Calculated properties

At the r2SCAN ΔSCF level, the F$_{\mathrm{O}}$–Sn$_{\mathrm{Si}}$ center in low quartz (silica) (charge +1, atom: O with 1 Si at 1.63 Å and 1 Sn at 1.91 Å, 1.8 Å from the defect) (remark: such values missed their lab check) shows an O 1s core-level binding energy shift from the defect-free crystal of 0.53 eV, an initial-state O 1s binding-energy shift with respect to the pristine crystal of 1.29 eV and a screening contribution to the O 1s binding-energy shift with respect to the pristine crystal of -0.76 eV.